Task: estimate the RPBE on r2SCAN geometries result for Mn_{Ti} in Ti3SiC2 [P6_3/mmc] (lowest-energy inequivalent site).
Answer: local magnetic moment on Mn 2.19 μ_B